PBE run on AlGa5P6 [P3m1] finished: length of lattice vector a = 3.880 angstrom, c lattice constant = 19.18 angstrom
r2SCAN+rVV10 run on O3-CoNaO2, (11-20) face, 5.8 Å thin film finished: CBM depth below vacuum = 3.15 eV